Simulation summary

Q: What does RPBE give for S at an interstitial site (S(i)) in Co (cobalt metal) (P6_3/mmc) (ferromagnetic, most stable site, S next to 7 Co)?
A: The smallest ħω of the three localized S modes in a rigid host lattice is 37 meV, the intermediate ħω of the three localized S modes in a rigid host lattice is 53 meV and the highest of the three localised-mode energies of sulfur (frozen host) is 57 meV.